Calculated properties

Si–O scission (cluster: Si(OSiH₃)₂(CH₃)-OSiH₃, model for: low-k SiCOH, etchant: aq. HF with H₃O⁺), adduct-free direct pathway, 1 M etchant as a preformed complex, 3 added explicit waters by DLPNO-CCSD(T)/CBS//B3LYP-D4 plus ωB97M-V/SMD solvation (remark: this method missed its lab check; the change with temperature is unreliable) → log10 of the Eyring rate constant per bond (s⁻¹) at 80 °C and 1 M preassociated etchant -2.4
O₂Si≡Si• centre near the SiO₂/Si(001) interface, model 2, 0.9 Å into the amorphous SiO2 from interface 1, total charge 0, reaction: Si• + HF → Si-F + H by r2SCAN meta-GGA (remark: one path at one site in one model; a route with other bond changes is lower; the released atom ends up bonded, not free; an end point may not be fully relaxed; more than one step, with one saddle converged; not checked against measurements) → ΔE‡ (forward) 0.92 eV
gaseous IrCp(CO), name: carbonyl(cyclopentadienyl)iridium by ωB97M-V//ωB97X-D3(BJ) (remark: the singlet is spin-contaminated, so the true gap may differ much; a ground state's spin is unsure) → singlet energy relative to the triplet (without ZPE) 0.09 eV
methylated a-SiO₂ (SiOCH model, 2.8 Si-CH₃/nm², 1.4 OH/nm²) after the reaction O-H* + MoOCl₄ → O-MoOCl₃* + HCl, H2 adsorbed, cell footprint 1.45 nm² by optB88-vdW//r²SCAN+rVV10 (remark: not checked against measurements; one patch of a glass that a learned potential made; the reference surface relaxed to a lower form; the slab may have a lower form) → energy of molecular adsorption, with negative values meaning bound -0.11 eV
polar o-HfO₂ with 6.25% of the cations replaced by Ca and 3.12% of the O sites left vacant as compensation, (111) film, equibiaxial strain -2%, one SQS realization, cell contents Hf₃₀Ca₂O₆₂ by DFT (PBEsol) (remark: not checked against measurements) → a-axis lattice constant 5.193 Å, cell parameter b 4.987 Å, unit-cell edge c 5.057 Å
PtAl (space group P2₁3, No. 198), free-standing 0.24 nm thick (100) film, thickness: 2 atomic layers, termination on both faces: Al/Pt cut 0.92 Å above the next Al/Pt layer, temperature: 300 K, current direction: less conductive in-plane <100> by PBEsol + non-self-consistent spin-orbit coupling on rescaled r²SCAN geometries (remark: not checked against measurements) → G_ball/W (ΔE_F = -0.2 eV) 3.79 G₀/nm, G_ball/W (ΔE_F = -0.1 eV) 4.01 G₀/nm, G_ball/W (ΔE_F = +0.1 eV) 3.30 G₀/nm, G_ball/W (ΔE_F = +0.2 eV) 3.21 G₀/nm
IGZO (space group P2/m, No. 10), complex of a substitutional Sn impurity at the Ga site and a Zn vacancy (Sn_Ga–V_Zn), Ga and Zn ordered in rows, charge 0, spin 1/2, about C1 symmetry, nucleus: In with 6 O at 2.13 to 2.22 Å, 2.22 Å from the atom with the most spin, the lower in isotropic coupling's size of 2 such by HSE06 hybrid DFT (remark: this charge is never the stable one; the isotropic part lacks core polarization) → smallest-magnitude principal component of the indium-115 hyperfine interaction -168 MHz, intermediate-magnitude principal value of the ¹¹⁵In hyperfine tensor -171 MHz, largest-magnitude principal value of the ¹¹⁵In hyperfine tensor -173 MHz
gas-phase reaction GeMe3(SiCl3) → GeMe3 + SiCl3 by a collision-limit estimate on ωB97M-V//PBE0-D3(BJ) (remark: not checked against measurements) → log10 of an upper bound on the high-pressure rate constant in s⁻¹ at 200 °C -16.4, log10 of an upper bound on the high-pressure rate constant in s⁻¹ at 300 °C -10.1, log10 of an upper bound on the high-pressure rate constant in s⁻¹ at 400 °C -5.7
uncovered (111) face of CoSi₂ with a terminal silicon–cobalt–silicon trilayer, Cl atom (bonded to Ta; Cl-Ta 2.36 Å) of intact adsorbed TaCl5, adsorption density 0.91 nm⁻² by PBEsol ΔSCF on r²SCAN+rVV10 geometries (remark: not checked against measurements; at best metastable, as a reacted form is lower; a charge-transfer final state, so the main line may lie higher) → Cl 2p3/2 binding energy plus the adsorbate-free surface's work function, minus the 2p3/2 binding energy of Cl bonded to Ta in gaseous TaCl₅ at 2.27 Å from its heavy neighbor -3.19 eV
beta-silicon nitride, substitutional As impurity at the N site (As_N), N site type: 3 × Si at mean 1.74 Å, spin polarization 1 μB at q = +1 and 0 μB at q = 0, metastable minimum used for q = +1 by HSE06 hybrid DFT (remark: one charge is never the lowest (negative U); such values missed their lab check) → PL FWHM (0 K, electron capture, initial charge +1) 0.56 eV
H-adatom-decorated vanadium-on-W defect in unsupported monolayer WS₂ (2H phase) by HSE06 hybrid DFT → favored charge state with the Fermi energy at the gap centre 0.00 e, maximum stable charge state 0.00 e, lowest thermodynamically stable charge state -1 e
the reaction CH3CHCH2* → CH2CHCH2* + H* on Ir(211) by harmonic transition-state theory on rev-vdW-DF2 (remark: this method missed its lab check on barriers) → log10(k_1/s⁻¹), forward step, T = 200 °C 11.8, log10(k_1/s⁻¹), forward step, T = 300 °C 12.0, log10(k_1/s⁻¹), forward step, T = 400 °C 12.1, log10 of the reverse reaction rate per site in s⁻¹ at unit coverages and 300 °C 4.4, log₁₀ of the surface reaction probability per collision from the gas phase at 300 °C 0.0
alpha-gallium oxide (space group R3̄c, No. 167), substitutional Au impurity at the Ga site (Au_Ga), using elemental reference phases for the atomic chemical potentials by rev-vdW-DF2 with HSE06 band edges (remark: not checked against measurements) → ΔH_f (E_F = E_VBM + E_g/2) 6.53 eV, preferred defect charge q with the electron chemical potential at mid-gap 1 e
a free-standing (11-20) film of 10 cation layers cut from wurtzite (P63mc) GaN, at -2% biaxial strain, bare by r²SCAN+rVV10 (remark: not checked against measurements) → cation layer 1 effective coordination number (layers numbered from the surface, mean of top and bottom) 3.0, cation layer 2 effective coordination number (layers numbered from the surface, mean of top and bottom) 4.0, cation layer 3 effective coordination number (layers numbered from the surface, mean of top and bottom) 4.0, cation layer 4 effective coordination number (layers numbered from the surface, mean of top and bottom) 4.0, cation layer 5 effective coordination number (layers numbered from the surface, mean of top and bottom) 4.0
gas-phase dissociative ionization e⁻ + SiCl(NMe2) → SiCl⁺ + NMe2 + 2 e⁻ by B2GP-PLYP-D3(BJ)//ωB97X-D3(BJ) (remark: not checked against measurements) → 0 K thermochemical limit for the reaction 11.33 eV
aqueous reaction Si(NH₂)₃-NHSi(OH)₃ + OH⁻ (Si–N scission, SiN_x cluster model), 3 added explicit waters, c(etchant) = 1 mol/L, along the associative path by ωB97M-V/SMD//B3LYP-D4 (remark: this method missed its lab check; in ωB97M-V/SMD it lies below a neighboring minimum, so is no barrier from that side) → ΔG‡ of TS2 (2 H transfers) measured from the separated reactants at 25 °C 32.4 kJ mol⁻¹, G(TS4) − G(separated reactants) for H transfer at 25 °C 1.1 kJ mol⁻¹